Calculated properties

- pristine Al-terminated (111) surface of CsCl-type IrAl, (1×1) slab: PBEsol + Boltzmann transport (remark: the same calculation in r2SCAN missed its lab check on pure metals) diffuseness 1 - p of electron scattering (share of drift momentum lost, 0 if specular) 0.696, added resistivity times thickness per surface of a thick film 28.60 μΩ cm nm, diffuseness 1 - p of electron scattering (share of drift momentum lost, 0 if specular) (before relaxation) 0.699, added resistivity times thickness per surface of a thick film (if it were fully diffuse) 41.12 μΩ cm nm
- the Σ33 (714)[11-2] symmetric tilt grain boundary in fcc Ir: GGA-PBEsol (remark: not checked against measurements) work of separation 4.87 J/m²
- amorphous SiO2 with 4.1 OH per nm², reaction CoCp(CO)2 → Co(C5H5)(CO)* + CO (CoCp(CO)2 = dicarbonyl(cyclopentadienyl)cobalt), 1.45 nm² cell: r²SCAN+rVV10 (remark: one patch of a glass that a learned potential made; the slab has a lower form) Co-O distance at the transition state (a bond that the reaction forms) 2.07 Å, Co-C distance at the transition state (a bond that the reaction breaks) 2.72 Å, lower bound on the transition state's imaginary frequency 50 cm-1
- OH-terminated amorphous HfO₂ (6.7 OH nm⁻²), reaction O-H* + Ru(tmm)(CO)3 → O-Ru(CO)3(tmm·H)* (Ru(tmm)(CO)3 = tricarbonyl(trimethylenemethane)ruthenium) at a full inhibitor layer of trimethoxy(propyl)silane (bound by Si(nPr)(OMe)3 + H* → SiC5H13O2* + CH4O; 2.5 per nm²), less one molecule per cell,, lateral cell area 1.19 nm², under 10 Pa of gas: transition-state theory on rev-vdW-DF2//r²SCAN+rVV10 (remark: not checked against measurements; one patch of a glass that a learned potential made; other bonds change too; with estimated vibrations) log10 of the net rate per site in s⁻¹, ignoring competing reactions (150 °C) -12.4, log10 of the net rate per site in s⁻¹, ignoring competing reactions (250 °C) -10.3, log10 of the net rate per site in s⁻¹, ignoring competing reactions (350 °C) -9.8